Computed values

| crystal | space group | system | expt. | theory | remark | result |
|---|---|---|---|---|---|---|
| InGa4P2N2Sb | Cm | at 7.5 GPa | - | mBEEF | - | DOS near EF (about ±0.2 eV) 0.101 states/eV per atom |
| Cu1 Ir7 | Fm-3m, No. 225 | - | - | OFR2 | - | DOS near EF (about ±0.2 eV) 1.366 states/eV per atom |
| Ag1 Pd1 Tl1 Zn1 | F-43m, No. 216 | - | - | optB88-vdW | - | DOS near EF (about ±0.2 eV) 0.309 states/eV per atom; Fermi-surface average of vF 10.35 10⁵ m/s |
| MnFe2Pb3 | Cmmm | - | - | PBEsol | - | DOS near EF (about ±0.2 eV) 0.806 states/eV per atom; spin polarisation near the Fermi level -43.63 %; maximum site-projected spin moment 3.297 μB |
| Cu1 Ni3 P4 Sr2 | P-4m2, No. 115 | - | - | PBEsol | - | DOS near EF (about ±0.2 eV) 0.448 states/eV per atom |
| S4 Se2 V1 Zr2 | P3m1, No. 156 | at 2 GPa | - | rev-vdW-DF2 | - | DOS near EF (about ±0.2 eV) 0.404 states/eV per atom; spin polarisation near the Fermi level -25.37 %; maximum site-projected spin moment 0.859 μB |
| Al1 Ir3 La2 Si4 | P-4m2, No. 115 | at 1.5 GPa | - | LDA | - | DOS near EF (about ±0.2 eV) 0.660 states/eV per atom |
| BaPdSiGe2 | I4mm | +2.25% biaxial strain in the (001) plane | - | LDA | - | DOS near EF (about ±0.2 eV) 0.389 states/eV per atom |
| Pt1 Ru3 Si4 Zr2 | P-4m2, No. 115 | - | - | HISS+SOC | - | DOS near EF (about ±0.2 eV) 0.424 states/eV per atom |
| C1 N2 V3 W1 | Imm2, No. 44 | +2.4% biaxial strain in the (010) plane, other dimensions held | - | r²SCAN | - | DOS near EF (about ±0.2 eV) 0.614 states/eV per atom; mean biaxial stress (tension positive) 16.44 GPa |
| Ir2 Ta1 W3 | Cmmm, No. 65 | - | - | optPBE-vdW | - | DOS near EF (about ±0.2 eV) 0.486 states/eV per atom |
| Ag2 Ta3 | I4/mmm, No. 139 | on the lattice of Ta3Cu2 | - | HSE06 | - | DOS near EF (about ±0.2 eV) 0.424 states/eV per atom |
| Ba2 Nb1 O6 Ti1 | P4/mmm, No. 123 | +2.25% shear strain between [100] and [001] | - | r2SCAN+rVV10 | - | DOS near EF (about ±0.2 eV) 0.212 states/eV per atom |
| Cu4Si | I4/m | +1% uniaxial strain along [110], other dimensions held | - | r2SCAN+D3(BJ)-ATM | - | DOS near EF (about ±0.2 eV) 0.244 states/eV per atom; strain energy per atom 0.940 meV/atom; applied uniaxial stress (σ > 0 for tension) 2.608 GPa |
| Fe1 Mg1 Sc2 | P4/mmm, No. 123 | +2% biaxial strain in the (001) plane, other dimensions held | - | LDA | - | DOS near EF (about ±0.2 eV) 0.519 states/eV per atom; strain energy per atom 8.802 meV/atom; mean biaxial stress (tension positive) 3.716 GPa |
| Al1 C1 Cr1 Ni2 | P4/mmm, No. 123 | - | - | r²SCAN | - | DOS near EF (about ±0.2 eV) 0.398 states/eV per atom; spin polarisation near the Fermi level -22.45 %; maximum site-projected spin moment 1.427 μB |
| Te4 V5 | I4/m, No. 87 | at 3 GPa | - | r²SCAN | doubtful | DOS near EF (about ±0.2 eV) 0.310 states/eV per atom; spin polarisation near the Fermi level 25.28 %; maximum site-projected spin moment 2.336 μB |
| La3RhPd2Ga3 | P-62m | - | - | LAK | - | DOS near EF (about ±0.2 eV) 0.518 states/eV per atom |
| Ag3 Ga1 Te4 | I-42m, No. 121 | - | - | r2SCAN+D3(BJ)-ATM | - | DOS near EF (about ±0.2 eV) 0.639 states/eV per atom |
| Ge1 Ti1 V1 | I4/mmm, No. 139 | +4.5% shear strain between [100] and [001] | - | r²SCAN | - | DOS near EF (about ±0.2 eV) 0.529 states/eV per atom; strain energy per atom 8.372 meV/atom; shear stress σs 3.954 GPa |
| AuHg4 | I4/mmm | on the lattice of AuAg4 | - | r²SCAN | - | DOS near EF (about ±0.2 eV) 0.331 states/eV per atom |
| Mn4 N1 | Pm-3m, No. 221 | - | ordered moment 3.7 μB (for Mn, 300 K, corner Mn site, neutron diffraction) | PBEsol | doubtful | DOS near EF (about ±0.2 eV) 0.970 states/eV per atom; spin polarisation near the Fermi level 59.77 %; maximum site-projected spin moment 3.049 μB |
| Cr1 S1 | P6_3/mmc, No. 194 | +2.4% biaxial strain in the (0001) plane | unstrained Cr1 S1 (C2/c): ordered moment 3.4 μB (for Cr, 77 K) | WC | - | DOS near EF (about ±0.2 eV) 0.739 states/eV per atom; Fermi-surface average of vF 3.054 10⁵ m/s; maximum site-projected spin moment 2.453 μB |
| Ba1 Pd2 Sb2 | I4/mmm, No. 139 | +2.4% uniaxial strain along [100] | - | r²SCAN | - | DOS near EF (about ±0.2 eV) 0.406 states/eV per atom; strain energy per atom 4.249 meV/atom; applied uniaxial stress (σ > 0 for tension) 2.305 GPa |
| Al1 Co4 Ru3 | Cm, No. 8 | - | - | LDA | - | DOS near EF (about ±0.2 eV) 1.205 states/eV per atom; spin polarisation near the Fermi level -17.57 %; maximum site-projected spin moment 1.363 μB |
| Bi1 Cu3 In1 Sn1 | R3, No. 146 | - | - | r²SCAN | doubtful | DOS near EF (about ±0.2 eV) 0.431 states/eV per atom |
| Al5 Co4 Mn1 | P4/mmm, No. 123 | - | - | OFR2 | - | DOS near EF (about ±0.2 eV) 0.423 states/eV per atom; spin polarisation near the Fermi level -24.30 %; maximum site-projected spin moment 2.101 μB |
| ordered Ge0.5Si3.5C | R3m, No. 160 | - | - | r²SCAN | - | DOS near EF (about ±0.2 eV) 0.069 states/eV per atom |
| Al1 Nb3 Ti1 W3 | R3, No. 146 | -0.75% uniaxial strain along [11-20] | - | PBEsol | - | DOS near EF (about ±0.2 eV) 0.643 states/eV per atom; strain energy per atom 0.743 meV/atom; applied uniaxial stress (σ > 0 for tension) -1.943 GPa |
| Hf2 Ta1 Te6 | C2/m, No. 12 | - | - | BEEF-vdW | - | DOS near EF (about ±0.2 eV) 0.468 states/eV per atom |
| B4 Rh2 Ta1 | Immm, No. 71 | - | - | LDA (VWN) | - | DOS near EF (about ±0.2 eV) 0.220 states/eV per atom |
| Mo1 Te6 Ti2 | C2/m, No. 12 | - | - | HSE06 | doubtful | DOS near EF (about ±0.2 eV) 0.233 states/eV per atom |